Calculated properties

Task: estimate the r2SCAN+D4 result for the neutral mercury vacancy ($\mathrm{V_{Hg}}$) in HgGa$_2$S$_2$Se$_2$ [P1] (35-atom supercell, referenced to the pure elements) (remark: doubtful: it includes the strain energy of another functional's geometry).
Answer: formation energy 2.47 eV

Q: What does PET-MAD-S 1.6 (machine-learned potential) give for the neutral aluminum vacancy ($\mathrm{V_{Al}}$) in ZnGa$_8$Al$_2$ [P4/mmm] (33-atom supercell, referenced to the pure elements)?
A: The formation energy is -0.12 eV.

Q: What does HSE06+D3(BJ) give for the neutral sulfur vacancy ($\mathrm{Vac_{S}}$) (site 6 of 7) in ordered MoVS$_{3.5}$Se$_{0.5}$ [P3m1] (36-atom supercell, referenced to the pure elements) (remark: doubtful: it includes the strain energy of another functional's geometry)?
A: The formation energy is 3.88 eV.

Task: estimate the r2SCAN result for a neutral iron antisite on the sulfur site ($\mathrm{Fe_{S}}$) in RbFeS$_2$O$_8$ [P-3] (36-atom supercell, referenced to the pure elements) (remark: not the ground state; doubtful).
Answer: formation energy 3.21 eV

Task: estimate the PET-OMAD-S (machine-learned potential) result for the neutral antimony vacancy ($\mathrm{V_{Sb}}$) (site 1 of 4) in InGa$_6$As$_3$Sb$_4$ [Imm2] (28-atom supercell, referenced to the pure elements).
Answer: formation energy 1.78 eV

Task: estimate the HSE06 result for a neutral rhodium antisite on the gallium site ($\mathrm{Rh_{Ga}}$) in RhPt$_2$Ga$_2$ [P-3m1] (45-atom supercell, referenced to the pure elements) (remark: doubtful: it includes the strain energy of another functional's geometry).
Answer: formation energy 3.37 eV

Q: What does r2SCAN+SOC give for the neutral niobium vacancy ($\mathrm{V_{Nb}}$) in Sr$_3$HfNb$_2$O$_9$ [P4/mmm] (30-atom supercell, referenced to the pure elements) (remark: doubtful: it includes the strain energy of another functional's geometry)?
A: The formation energy is 5.96 eV.

Task: estimate the PET-OMat-S (machine-learned potential) result for a neutral Co vacancy in MgCoCrS4 [Imma] (28-atom cell, from the pure elements).
Answer: formation energy 2.74 eV